DFT results

Calculations on TiO₂ (space group P3₁21, trigonal) (+1% axial strain along [0001] at fixed cross-section) with WC yield a strain energy Es of 0.688 meV per atom and a uniaxial stress (tension positive) of 1.149 GPa. With r²SCAN, we obtain for Cs₂LiSbI₆ (space group Fm-3m, cubic) (+0.75% biaxial strain parallel to (001)) an electron effective mass m* of 0.37 mₑ. Calculations on ordered In₀.₂₅Ga₀.₇₅S (space group P3m1, trigonal) with SevenNet-0+D3(BJ) (machine-learned potential) yield a modulus of rigidity (Hill average) of 14.07 GPa, a Young's modulus E in the Hill approximation of 36.61 GPa, a single-crystal elastic constant C11 of 79.89 GPa, a single-crystal elastic constant C12 of 35.97 GPa, a single-crystal elastic constant C13 of 7.84 GPa and a single-crystal elastic constant C33 of 40.33 GPa. With r²SCAN, we obtain for Sr₂PbTiO₆ (space group Amm2, orthorhombic) an electron effective mass m* of 0.65 mₑ.